First-principles data

formula & space group & system & theory & result \\
\hline
As1 Ga1 Hg1 Se3 Zn2 & Pmm2, no. 25 & (110) face & r2SCAN+rVV10 & surface energy per unit area 0.64 J/m² \\
N8 Na2 Ta1 W5 & P6$_3$/mmc, no. 194 & - & r²SCAN & density ρ 12.43 g cm⁻³; energy relative to the most stable decomposition products 6 meV/atom; E$_{coh}$ 6.21 eV/atom; Fermi-level density of states 0.10 per eV per atom \\